Simulation summary

We ran rev-vdW-DF2 on CH2CC on Rh(211) and found that its shortest bond from adsorbate C to surface Rh is 2.00 Å, its C-C bond length within the adsorbate is 1.42 Å and its longest C-H bond length within the adsorbate is 1.10 Å.